Lu2ZrO5 [Cmcm], Nb on Zr's site
functional: r2SCAN with HSE06 band edges
transition level above valence band (+1/0): 4.22 eV
transition level below conduction band (+1/0): 1.58 eV
transition level above valence band (0/-1): 4.97 eV
transition level below conduction band (0/-1): 0.83 eV
transition level above valence band (-1/-2): 5.62 eV
transition level below conduction band (-1/-2): 0.18 eV

majindeite (Mg₂Mo₃O₈), Re atom occupying a Mo lattice site
functional: r2SCAN with HSE06 band edges
remark: further charges may be stable
transition level above valence band (+1/0): 1.69 eV
transition level below conduction band (+1/0): 1.29 eV